Computed values

r²SCAN run on Ca3Ag6Sn4Si2 [C2/m] finished: ΔH_f = -0.3 eV per atom
HSE run on ScInCrF6 [C2], (100) surface, 5.8 Å film finished: magnetic moment per atom = 0.4 μ_B/atom
HSE run on ordered In2.5Ga0.5S4 [I-4], neutral S vacancy (next to 1 Ga and 3 In), vs. pure elements, 28 atoms/cell (remark: doubtful: it includes the strain energy of another functional's geometry) finished: E_form = 1.3 eV
r2SCAN+SOC run on PdAu3Cu2In3 [P-62m], neutral N interstitial defect, simulation box of 27 atoms finished: electronic DOS in a window of about ±0.4 eV centered on the Fermi energy = 0.308 states/eV per atom
HSE run on KYIn2I6 [R3], I-site S (2-fold site), 1/18 substitution finished: a = 8.627 Å, cell parameter along the c axis = 22.59 Å, mean nearest-neighbor distance d_NN of the dopant site = 2.503 Å, ΔV/V (per-atom volumes) = -3.116 %
MACE-MPA-0 (machine-learned potential) run on Mg6Si2SO [C2/m] (remark: doubtful: the cell and its end members may not have kept one structure) finished: mixing energy relative to Mg3SiO and Mg3SiS in the Imma structure = 43.72 meV/atom
PBEsol0 run on ScGa3Al3N7 [Cm], Al-site Cd (site 2 of 3), 1/9 substitution finished: computed largest energy gap near the Fermi level = 2.630 eV, computed energy separation between the highest filled and lowest empty states = 1.695 eV, total spin magnetic moment of the cell = 1 μB, largest atomic spin magnetic moment = 0.552 μB
r2SCAN+rVV10 run on TiMoS2Te2 [P-6m2], Mo-site In, 1/4 substitution finished: electronic DOS in a window of about ±0.4 eV centered on the Fermi energy = 0.569 states/eV per atom